Calculated properties

With r2SCAN, we obtain for vacant O site near the boundary between non-crystalline ZrO2 and non-crystalline SiO2 (at a depth of 3.1 Å in amorphous SiO2 from interface 1, 2-fold coordinated by Si) (remark: one site in one model; the same calculation in HSE06 missed its lab check) a transition level above valence band of amorphous ZrO2 (+2/0) of 2.03 eV.
Calculations on vacant O site near the boundary between non-crystalline ZrO2 and non-crystalline Al2O3 (a-ZrO2 side, 0.6 Å from interface 2, local coordination 1 Al + 3 Zr) with HSE06 (remark: one site in one model; a nearby site is lower; a lower state of another sort isn't counted; a lower structure may be missing; this method missed its lab check) yield a transition level above valence band of amorphous ZrO2 (+2/0) of 3.52 eV, a transition level below conduction band of amorphous ZrO2 (+2/0) of 1.54 eV, a transition level above valence band of amorphous Al2O3 (+2/0) of 3.13 eV and a transition level below conduction band of amorphous Al2O3 (+2/0) of 2.31 eV.